Ge3 Sn1 in P4̄m2, tetragonal, +2% biaxial strain in (100), no Poisson relaxation | PET-OMAD-S (machine-learned potential) (remark: without LO-TO splitting) | maximum zone-center phonon frequency (no LO-TO splitting) 245 cm^-1
B2 MgAg | SevenNet-0 (machine-learned potential) (remark: without LO-TO splitting) | maximum zone-center phonon frequency (no LO-TO splitting) 173 cm^-1